First-principles data

Q: What does vdW-DF3-opt2 give for Al2GaInN4 (No. 38) (-1.5% (001) biaxial strain, out-of-plane dimension fixed)?
A: The theoretical VBM–CBM gap is 1.74 eV.

Task: estimate the LDA result for Fe5W3 (No. 123).
Answer: cell volume per atom 12.2 Å³/atom

Task: estimate the HSE result for TlCsO2 (No. 166) (-0.75% isotropic strain within the (0001) plane).
Answer: theoretical VBM–CBM gap 2.17 eV

Task: estimate the MACE-MPA-0 (machine-learned potential) result for ZnMgO2 (No. 156) (uniaxial strain ε = +4.5% along [0001]).
Answer: strain energy 10.04 meV atom⁻¹ and σ (uniaxial, tension positive) 6.143 GPa

Task: estimate the PET-OMat-S (machine-learned potential) result for Al3AuP4 (No. 156).
Answer: Hill-averaged shear modulus GH 30.32 GPa, isotropic Young's modulus in the Voigt–Reuss–Hill (VRH) scheme 80.85 GPa, elastic tensor component C11 129.2 GPa, elastic tensor component C12 62.29 GPa, elastic tensor component C13 47.63 GPa and elastic tensor component C33 154.1 GPa

Q: What does r²SCAN give for RhHf3 (No. 225) (lattice fixed to that of Nb3Rh)?
A: The theoretical VBM–CBM gap is 0.00 eV.

Q: What does r²SCAN give for Au2AsPO8 (C2) (+3.6% uniaxial strain along [010])?
A: The lowest Γ-point phonon frequency excluding acoustic modes (imaginary reported as negative) is 91.03 cm-1, the ⟨ε∞⟩ is 3.897 and the n∞ (orientational average) is 1.974.

Q: What does vdW-DF-cx give for Sc2N (P-3m1) (on the lattice of Sc2O) (remark: without LO-TO splitting)?
A: The ω_max(Γ) is 475 cm-1.